Calculated properties

crystal	system	method	average electron effective mass [mₑ]
MoSe2	sheet, on the lattice of MoS2	DFT-PBE	0.54